Simulation summary

Within r²SCAN+rVV10, a free-standing 2D crystal of low-temperature CrI₃ (thickness of 2 layers) is found to have a largest local spin magnetic moment μ_spin of 3.171 μB.
Within DFT-PBEsol, the (11-20) surface of Ba2Ag2AsSb (P-6m2) (9.4 Å film) is found to have a CBM depth below vacuum of 3.02 eV.
Within DFT-HSE06, the (110) surface of NbSbTi₂ (P4/mmm) (9.7 Å slab) (remark: doubtful: it includes the strain energy of another functional's geometry) is found to have a surface energy σ of 1.53 J/m².
A Ga dopant on a Pb site in HgPb₂Sr₄ (R3̄m) (1 in every 8 substituted) was studied in r²SCAN0, where its largest local spin magnetic moment μ_spin equals 0.152 μB.
The (100) surface of AgInSrZn₂ (Imm2) (8.7 Å slab) was studied in optPBE-vdW, where its electronic DOS in a window of about ±0.2 eV centered on the Fermi energy equals 0.589 states/eV per atom.
Within PET-MAD-S 1.6 (machine-learned potential), ordered In₀.₇₅Ga₀.₂₅P₀.₅Sb₀.₅ (R3m) is found to have a ΔHf of -0.28 eV per atom.
Within DFT-r2SCAN, the (110) surface of Al₃Co₂Pd (P4/mmm) (5.9 Å slab) is found to have a calculated VBM–CBM gap of 0.00 eV.
Cu₂NiTi₅ (I4/mmm) was studied in DFT-PBEsol, where its K0 equals 142 GPa.
Within WC, Zr3Fe2Cu2P4 (P-3m1) is found to have an electronic DOS in a window of about ±0.4 eV centered on the Fermi energy of 0.496 states/eV per atom.
A B dopant on a Si site (site 2 of 4) in C₅Si₄W (P3m1) (1 in every 16 substituted) was studied in DFT-r2SCAN, where its electronic DOS in a window of about ±0.4 eV centered on the Fermi energy equals 0.166 states/eV per atom.
The (001) surface of Ba2Cu4Zn5 (C2/m) (12.4 Å film) was studied in GAM (remark: doubtful: it includes the strain energy of another functional's geometry), where its surface energy σ equals 0.53 J/m².
Within DFT-r2SCAN, cubic Gd₂O₃ is found to have a ΔHf of -3.72 eV per atom. As measured, it has a formation enthalpy of -1819.6 kJ/mol (298.15 K).
The (100) surface of CuGe₂LaNi (P4/nmm) (4.2 Å slab) was studied in DFT-HSE06, where its WF equals 2.92 eV.
BGa₄P₅ (R3m) was studied in optB86b-vdW (remark: doubtful: it includes the strain energy of another functional's geometry), where its ΔHf equals -0.27 eV per atom.
Within HLE17, the (110) surface of AgBiF4 (I41md) (10.8 Å film) is found to have a VBM depth below vacuum of 8.91 eV.
Within DFT-PBEsol, InGaAl6Sb8 (Cm) is found to have a crystal density of 4.591 g/cc, a mean nearest-neighbour (NN) spacing of 2.671 Å, a lattice parameter a of 29.76 Å, a cell length b of 4.385 Å, a cell length c of 7.567 Å and a lattice angle β of the conventional cell of 104.7 degrees.
The (001) surface of HfNi₄P₂ (P4₂/mnm) (3.5 Å slab) was studied in DFT-r2SCAN, where its electronic DOS in a window of about ±0.2 eV centered on the Fermi energy equals 0.849 states/eV per atom.
A Fe dopant on a Co site in CoIrW₂ (P4/mmm) (1 in every 8 substituted) was studied in r²SCAN+rVV10, where its electronic DOS in a window of about ±0.4 eV centered on the Fermi energy equals 0.554 states/eV per atom.
Within DFT-PBEsol, MgPtAgGa (F-43m) is found to have a ΔHf of -0.47 eV per atom.
Within DFT-r2SCAN, a neutral Nb vacancy defect (site 5 of 6) in C₄MoNb₆Ta (P3m1) (supercell of 48 atoms) is found to have an average outward breathing displacement of the defect's nearest neighbours of 0.069 Å and a maximum atomic displacement in the host lattice of 0.090 Å.
Within DFT (LDA), the (100) surface of Pd₅Pt (C2/m) (9.0 Å slab) is found to have an electronic DOS in a window of about ±0.2 eV centered on the Fermi energy of 2.224 states/eV per atom.
The (100) surface of Ca₄NSb₂ (I4/mmm) (9.5 Å slab) was studied in DFT-r2SCAN, where its mean nearest-neighbour (NN) spacing equals 2.645 Å, its extent of the slab's atomic coordinates along the surface normal equals 7.548 Å and its minimum distance between any two atoms equals 2.357 Å.
The (100) surface of ordered Si₀.₅Sn₀.₅ (Pmna) (6.3 Å slab, dangling bonds saturated with H) was studied in SevenNet-l3i5 (machine-learned potential), where its surface formation energy with respect to the bulk and H₂ molecules equals 0.434 J/m².
Within vdW-DF2, the (010) surface of AuBaSbTe₃ (P2₁/m) (8.9 Å slab) is found to have a calculated minimum direct band gap of 0.747 eV.
Within DFT-r2SCAN, the (10-10) surface of HfN (P63/mmc) (8.1 Å film) (remark: doubtful) is found to have an electronic DOS in a window of about ±0.2 eV centered on the Fermi energy of 0.318 states/eV per atom.
An Al dopant on a Fe site in FeNZr₃ (Cmcm) (1 in every 6 substituted) was studied in MACE-MPA-0 (machine-learned potential), where its energy of substitution equals -0.11 eV.
Neutral S on the Se site in ordered AgTe₀.₅SSe₀.₅ (Cc) (relative to the pure elements, supercell of 48 atoms) was studied in DFT-HSE06 (remark: doubtful: it includes the strain energy of another functional's geometry), where its formation energy equals 0.09 eV.
Within MS-PBEl, Ag₃BaIn (I4mm) is found to have a calculated VBM–CBM gap of 0.00 eV.
Within r²SCAN+rVV10, neutral Fe on the Al site in AlCoFe₄ (P4/mmm) (relative to the pure elements, supercell of 24 atoms) is found to have a formation energy of 0.18 eV.
LiGaS2 (I-42d) was studied in WC, where its Debye temperature from elastic constants equals 325.1 K.
Within DFT-HSE06, CoInTi₂ (P1̄) is found to have an electronic DOS in a window of about ±0.4 eV centered on the Fermi energy of 0.562 states/eV per atom.
The (100) surface of Pd₈SbSe₂ (C2/m) (13.9 Å slab) was studied in DFT-r2SCAN, where its WF equals 4.75 eV.